formula & case & method & remark & result \\
\hline
polar orthorhombic (Pca21) ZrO2 with La on 6.25% of the cation sites and compensating vacancies on 1.56% of the O sites & (111) film at -2% biaxial strain, one quasi-random Zr30La2O63 cell & LDA & not checked against measurements & direction-averaged clamped-strain static permittivity 27.8; static dielectric constant perpendicular to the film plane at constant strain 29.4; ⟨ε∞⟩ 5.44; εaa(0) at fixed strain, a being the long axis 22.5; clamped static relative permittivity along b 26.7; static relative permittivity εr along the polar c-axis at constant strain 34.1 \\
polar o-ZrO2 with 6.25% of the cations replaced by Gd and 1.56% of the O sites left vacant as compensation & (001) film at 0% biaxial strain, one quasi-random Zr30Gd2O63 cell & LDA & not checked against measurements & direction-averaged clamped-strain static permittivity 27.5; static dielectric constant perpendicular to the film plane at constant strain 34.1; ⟨ε∞⟩ 5.41; εaa(0) at fixed strain, a being the long axis 21.2; clamped static relative permittivity along b 27.2; static relative permittivity εr along the polar c-axis at constant strain 34.1 \\
monoclinic (P21/c) ZrO2 with Gd on 18.8% of the cation sites and compensating vacancies on 4.69% of the O sites & stress-free, one quasi-random Zr26Gd6O61 cell & r²SCAN & - & direction-averaged clamped-strain static permittivity 19.6; minimum principal value of the static relative permittivity tensor at fixed strain 17.2; second-largest principal static permittivity at constant strain 20.2; largest principal static dielectric constant at fixed strain 21.3 \\
monoclinic (P21/c) ZrO2 with Si on 6.25% of the cation sites & clamped to the polar phase's (111) plane at +3% biaxial strain, in its own lowest orientation, one quasi-random Zr30Si2O64 cell & LDA & not checked against measurements & direction-averaged clamped-strain static permittivity 20.8; static permittivity normal to the film at fixed strain, with its long axis at about 55° to the film's normal, its twofold axis at about 55° to the film's normal and the normal within its obtuse angle 20.6; ⟨ε∞⟩ 5.33; minimum principal value of the static relative permittivity tensor at fixed strain 16.9; second-largest principal static permittivity at constant strain 22.0; largest principal static dielectric constant at fixed strain 23.3 \\
polar Pca2₁ phase of Hf0.5Zr0.5O2 with 12.5 cat.% Ce & stress-free, one quasi-random Hf14Zr14Ce4O64 cell & r²SCAN & - & direction-averaged clamped-strain static permittivity 26.3; εaa(0) at fixed strain, a being the long axis 22.6; clamped static relative permittivity along b 27.8; static relative permittivity εr along the polar c-axis at constant strain 28.4 \\
oxygen-deficient tetragonal HfO2 (P42/nmc), 3.12% of O sites vacant with no charge compensation & clamped to the polar phase's (111) plane at +2% biaxial strain, in its own lowest orientation, Hf32O62 cell & PBEsol & the same calculation in r2SCAN+rVV10 missed its lab check; the tetragonal cell is distorted, and is tetragonal only on average & direction-averaged clamped-strain static permittivity 38.3; out-of-plane static dielectric constant (constant strain, fourfold axis ~55° from the surface normal) 32.1; minimum principal value of the static relative permittivity tensor at fixed strain 20.3; second-largest principal static permittivity at constant strain 39.5; largest principal static dielectric constant at fixed strain 55.0 \\
polar Pca2₁ phase of ZrO2 with 6.25 cat.% Te & stress-free, one quasi-random Zr30Te2O64 cell & LDA & - & direction-averaged clamped-strain static permittivity 25.6; εaa(0) at fixed strain, a being the long axis 23.1; clamped static relative permittivity along b 28.1; static relative permittivity εr along the polar c-axis at constant strain 25.6 \\
ZrO2 in the polar orthorhombic Pca2_1 phase & (101) film at +1% biaxial strain & r²SCAN & not checked against measurements & direction-averaged clamped-strain static permittivity 27.1; static dielectric constant perpendicular to the film plane at constant strain 25.2; ⟨ε∞⟩ 5.04; εaa(0) at fixed strain, a being the long axis 22.2; clamped static relative permittivity along b 30.2; static relative permittivity εr along the polar c-axis at constant strain 28.7 \\
tetragonal P42/nmc phase of ZrO2 with La (6.25% of cation sites) and Ge (3.12% of cation sites), charge-balanced by vacancies on 1.56% of the O sublattice & stress-free, one quasi-random Zr29La2GeO63 cell & HSE06 & the same calculation in r2SCAN+rVV10 missed its lab check; the tetragonal cell is distorted, and is tetragonal only on average & direction-averaged clamped-strain static permittivity 37.1; minimum principal value of the static relative permittivity tensor at fixed strain 23.0; second-largest principal static permittivity at constant strain 40.1; largest principal static dielectric constant at fixed strain 48.3 \\
polar o-Hf0.5Zr0.5O2 with 6.25% of the cations replaced by Ca and 3.12% of the O sites left vacant as compensation & (001) film at -2% biaxial strain, one quasi-random Hf15Zr15Ca2O62 cell & r²SCAN & not checked against measurements & direction-averaged clamped-strain static permittivity 22.2; static dielectric constant perpendicular to the film plane at constant strain 25.5; ⟨ε∞⟩ 4.75; εaa(0) at fixed strain, a being the long axis 19.2; clamped static relative permittivity along b 21.8; static relative permittivity εr along the polar c-axis at constant strain 25.5 \\
scandium-doped TiO2 anatase (2 Sc in place of titanium and 1 vacant oxygen site in 16 formula units) & lowest arrangement found, stress-free, space group Pm, the ideal anatase cell's axes a ≤ b, single domain at 0 K and fixed strain & PBEsol & the same calculation in r2SCAN+rVV10 missed its lab check & Tr(ε_static)/3 50.2; static εr (E ∥ a) 59.3; static dielectric constant along b 67.3; static dielectric tensor component εcc 23.9 \\
tetragonal (P42/nmc) Hf0.5Zr0.5O2:Sc with Sc at a cation-site fraction of 6.25% and compensating V_O at an O-site fraction of 1.56% & clamped to the polar phase's (001) plane at 0% biaxial strain, in its own lowest orientation, one quasi-random Hf15Zr15Sc2O63 cell & PBEsol & the same calculation in r2SCAN+rVV10 missed its lab check; linear only in small fields; functionals disagree widely & direction-averaged clamped-strain static permittivity 64.5; clamped out-of-plane static dielectric constant with the c axis lying in the film plane 85.8; minimum principal value of the static relative permittivity tensor at fixed strain 19.9; second-largest principal static permittivity at constant strain 84.7; largest principal static dielectric constant at fixed strain 88.8 \\
polar o-ZrO2 with 6.25% of the cations replaced by Sr and 3.12% of the O sites left vacant as compensation & (111) film at -2% biaxial strain, one quasi-random Zr30Sr2O62 cell & PBEsol & not checked against measurements & direction-averaged clamped-strain static permittivity 28.8; static dielectric constant perpendicular to the film plane at constant strain 32.3; ⟨ε∞⟩ 5.36; εaa(0) at fixed strain, a being the long axis 23.3; clamped static relative permittivity along b 26.7; static relative permittivity εr along the polar c-axis at constant strain 36.4 \\
(Sc + F)-doped rutile TiO2 (8-f.u. cell, 1 Ti replaced with Sc, 1 O replaced with F) & lowest arrangement found, stress-free, space group Imm2, the ideal rutile cell's axes a ≤ b, single domain at 0 K and fixed strain & r2SCAN+rVV10 with PBEsol's Born charges and ε∞ & this method missed its lab check; undoped rutile TiO2 comes out much too soft & Tr(ε_static)/3 100; static εr (E ∥ a) 105; static dielectric constant along b 105; static dielectric tensor component εcc 89.9 \\
polar o-Hf0.5Zr0.5O2 with 3.12% of the cations replaced by Ba and 1.56% of the O sites left vacant as compensation & (111) film at +1% biaxial strain, one quasi-random Zr16Hf15BaO63 cell & LDA & not checked against measurements & direction-averaged clamped-strain static permittivity 24.0; static dielectric constant perpendicular to the film plane at constant strain 23.3; ⟨ε∞⟩ 5.30; εaa(0) at fixed strain, a being the long axis 21.2; clamped static relative permittivity along b 25.6; static relative permittivity εr along the polar c-axis at constant strain 25.1 \\
tetragonal polymorph of ZrO2 (P42/nmc) with 3.12% of its cation sites taken by Al and 3.12% by Ta & stress-free, one quasi-random Zr30AlTaO64 cell & HSE06 & the same calculation in r2SCAN+rVV10 missed its lab check & direction-averaged clamped-strain static permittivity 56.3; minimum principal value of the static relative permittivity tensor at fixed strain 18.3; second-largest principal static permittivity at constant strain 59.3; largest principal static dielectric constant at fixed strain 91.3 \\
aluminum- and titanium-doped Pca2_1 Hf0.5Zr0.5O2 with the two dopants on 12.5% and 6.25% of the cation sites respectively and 3.12% of the O sites vacant for charge compensation & stress-free, one quasi-random Hf13Zr13Al4Ti2O62 cell & PBEsol & a more distorted form of the stress-free polar phase is lower & direction-averaged clamped-strain static permittivity 25.4; εaa(0) at fixed strain, a being the long axis 21.1; clamped static relative permittivity along b 27.2; static relative permittivity εr along the polar c-axis at constant strain 28.0 \\
Sr-site-substituted SrTiO3 in the perovskite structure (4 Ba per 8 f.u.) & one quasi-random cell, (001) film clamped to the lattice of SrRuO3, space group P42mc, pseudocubic axes a ≤ b, single domain at 0 K and fixed strain & LDA & the same calculation in r2SCAN+rVV10 missed its lab check; for one orientation of the dopants; the cell is polar, so this may be a frozen ferroelectric's response; omits the quantum motion that keeps real SrTiO3 non-polar & Tr(ε_static)/3 160; static k value in the film thickness direction 56.8; static εr (E ∥ a) 211; static dielectric constant along b 211; static dielectric tensor component εcc 56.8 \\
tetragonal (P42/nmc) Hf0.5Zr0.5O2:Sr with Sr at a cation-site fraction of 6.25% and compensating V_O at an O-site fraction of 3.12% & clamped to the polar phase's (001) plane at -2% biaxial strain, in its own lowest orientation, one quasi-random Hf15Zr15Sr2O62 cell & PBEsol & the same calculation in r2SCAN+rVV10 missed its lab check; the tetragonal cell is distorted, and is tetragonal only on average & direction-averaged clamped-strain static permittivity 30.7; static εr normal to the film (constant strain, C4 axis along the film normal) 28.0; minimum principal value of the static relative permittivity tensor at fixed strain 25.1; second-largest principal static permittivity at constant strain 29.7; largest principal static dielectric constant at fixed strain 37.2 \\
monoclinic (P21/c) HfO2 with Ti on 6.25% of the cation sites & clamped to the polar phase's (111) plane at 0% biaxial strain, in its own lowest orientation, one quasi-random Hf30Ti2O64 cell & r²SCAN & not checked against measurements; the monoclinic phase is strongly distorted & direction-averaged clamped-strain static permittivity 26.6; clamped static ε⊥, with the long axis at approx. 55° and the twofold axis at approx. 55° to the film normal and the normal within its acute angle 21.4; ⟨ε∞⟩ 4.63; minimum principal value of the static relative permittivity tensor at fixed strain 16.3; second-largest principal static permittivity at constant strain 24.8; largest principal static dielectric constant at fixed strain 38.7 \\
monoclinic (P21/c) ZrO2 with Ce on 12.5% of the cation sites & clamped to the polar phase's (001) plane at +2% biaxial strain, in its own lowest orientation, one quasi-random Zr28Ce4O64 cell & LDA & not checked against measurements & direction-averaged clamped-strain static permittivity 21.1; low-frequency clamped dielectric constant normal to the film, long and twofold axes in-plane 23.5; ⟨ε∞⟩ 5.53; minimum principal value of the static relative permittivity tensor at fixed strain 18.6; second-largest principal static permittivity at constant strain 21.1; largest principal static dielectric constant at fixed strain 23.5 \\
tetragonal (P42/nmc) Hf0.5Zr0.5O2:Er with Er at a cation-site fraction of 12.5% and compensating V_O at an O-site fraction of 3.12% & stress-free, one quasi-random Hf14Zr14Er4O62 cell & r²SCAN & the same calculation in r2SCAN+rVV10 missed its lab check & direction-averaged clamped-strain static permittivity 32.6; minimum principal value of the static relative permittivity tensor at fixed strain 25.5; second-largest principal static permittivity at constant strain 35.7; largest principal static dielectric constant at fixed strain 36.7 \\
layered perovskite Sr3Ti2O7 (Ruddlesden-Popper) with 1 Al and 1 Nb in place of Ti for every 2 formula units & lowest arrangement found, stress-free, space group Amm2, the ideal Ruddlesden-Popper cell's axes a ≤ b, single domain at 0 K and fixed strain & LDA & the same calculation in r2SCAN+rVV10 missed its lab check & Tr(ε_static)/3 43.3; static εr (E ∥ a) 54.8; static dielectric constant along b 54.8; static dielectric tensor component εcc 20.3 \\
monoclinic (P21/c) Hf0.5Zr0.5O2 & clamped to the polar phase's (001) plane at -2% biaxial strain, in its own lowest orientation, one quasi-random Hf16Zr16O64 cell & LDA & not checked against measurements & direction-averaged clamped-strain static permittivity 17.6; ε⊥ at constant strain (long axis ∥ film normal, twofold axis in the film plane) 14.9; ⟨ε∞⟩ 5.18; minimum principal value of the static relative permittivity tensor at fixed strain 14.7; second-largest principal static permittivity at constant strain 18.4; largest principal static dielectric constant at fixed strain 19.7 \\
tetragonal (P42/nmc) HfO2:Be with Be at a cation-site fraction of 6.25% and compensating V_O at an O-site fraction of 3.12% & stress-free, one quasi-random Hf30Be2O62 cell & HSE06 & the same calculation in r2SCAN+rVV10 missed its lab check; the tetragonal cell is distorted, and is tetragonal only on average & direction-averaged clamped-strain static permittivity 31.0; minimum principal value of the static relative permittivity tensor at fixed strain 21.3; second-largest principal static permittivity at constant strain 28.5; largest principal static dielectric constant at fixed strain 43.3 \\
tetragonal (P42/nmc) HfO2 with Sc on 12.5% of the cation sites and compensating vacancies on 3.12% of the O sites & clamped to the polar phase's (001) plane at -2% biaxial strain, in its own lowest orientation, one quasi-random Hf28Sc4O62 cell & LDA & the same calculation in r2SCAN+rVV10 missed its lab check & direction-averaged clamped-strain static permittivity 30.8; static εr normal to the film (constant strain, C4 axis along the film normal) 21.5; minimum principal value of the static relative permittivity tensor at fixed strain 21.5; second-largest principal static permittivity at constant strain 32.7; largest principal static dielectric constant at fixed strain 38.1 \\
cation–anion codoped Pca2₁ Hf0.5Zr0.5O2 (Gd on 6.25% of cation sites, F on 3.12% of anion sites) & stress-free, one quasi-random Hf15Zr15Gd2O62F2 cell & LDA & - & direction-averaged clamped-strain static permittivity 22.5; εaa(0) at fixed strain, a being the long axis 19.8; clamped static relative permittivity along b 24.3; static relative permittivity εr along the polar c-axis at constant strain 23.4 \\
HfO2:Y,Ti (P21/c monoclinic), Y on 6.25% and Ti on 3.12% of cation sites, compensating vacancies on 1.56% of O sites & stress-free, one quasi-random Hf29Y2TiO63 cell & HSE06 & - & direction-averaged clamped-strain static permittivity 17.1; minimum principal value of the static relative permittivity tensor at fixed strain 15.0; second-largest principal static permittivity at constant strain 17.5; largest principal static dielectric constant at fixed strain 18.9 \\
ZrO2:Y (6.25 cat%) in the monoclinic P21/c phase with compensating V_O on 1.56% of sites & clamped to the polar phase's (001) plane at +2% biaxial strain, in its own lowest orientation, one quasi-random Zr30Y2O63 cell & r2SCAN+rVV10 & not checked against measurements & direction-averaged clamped-strain static permittivity 19.2; low-frequency clamped dielectric constant normal to the film, long and twofold axes in-plane 21.5; ⟨ε∞⟩ 4.76; minimum principal value of the static relative permittivity tensor at fixed strain 16.6; second-largest principal static permittivity at constant strain 19.6; largest principal static dielectric constant at fixed strain 21.5 \\
tetragonal (P42/nmc) ZrO2:In with In at a cation-site fraction of 6.25% and compensating V_O at an O-site fraction of 1.56% & clamped to the polar phase's (111) plane at 0% biaxial strain, in its own lowest orientation, one quasi-random Zr30In2O63 cell & PBEsol & the same calculation in r2SCAN+rVV10 missed its lab check & direction-averaged clamped-strain static permittivity 51.1; out-of-plane static dielectric constant (constant strain, fourfold axis ~55° from the surface normal) 50.9; minimum principal value of the static relative permittivity tensor at fixed strain 20.5; second-largest principal static permittivity at constant strain 64.1; largest principal static dielectric constant at fixed strain 68.7 \\
germanium-doped tetragonal-phase ZrO2 (P42/nmc), doping level 3.12% of cation sites & stress-free, one quasi-random Zr31GeO64 cell & HSE06 & the same calculation in r2SCAN+rVV10 missed its lab check & direction-averaged clamped-strain static permittivity 45.1; minimum principal value of the static relative permittivity tensor at fixed strain 19.1; second-largest principal static permittivity at constant strain 58.2; largest principal static dielectric constant at fixed strain 58.2 \\
monoclinic (P21/c) ZrO2 with Gd on 6.25% of the cation sites, Sc on 6.25% of the cation sites and compensating vacancies on 3.12% of the O sites & stress-free, one quasi-random Zr28Gd2Sc2O62 cell & r²SCAN & - & direction-averaged clamped-strain static permittivity 19.7; minimum principal value of the static relative permittivity tensor at fixed strain 17.1; second-largest principal static permittivity at constant strain 20.2; largest principal static dielectric constant at fixed strain 21.9 \\